First-principles data

Calculations on neutral In on the Ga site (site 1 of 4) in InGa4Al3N8 (space group No. 156) (48-atom supercell) with HSE06 yield a calculated maximum bandgap in the neighbourhood of the Fermi energy of 2.145 eV and a calculated energy separation between the highest filled and lowest empty states of 2.145 eV.

With rVV10, we obtain for a neutral In monovacancy (site 4 of 6) in In6Ga2Te3Se5 (space group No. 156) (48-atom host supercell, chemical potentials taken from the elemental phases) a formation enthalpy of 1.55 eV.

Calculations on Ag2SnS2Te (space group No. 36) with HISS yield a calculated energy gap of 1.61 eV.

With HSE06, we obtain for Zr2Cu2GeSiP2 (space group No. 115) a density of electronic states g(E) within roughly 0.4 eV on either side of the Fermi level of 0.113 states/eV per atom.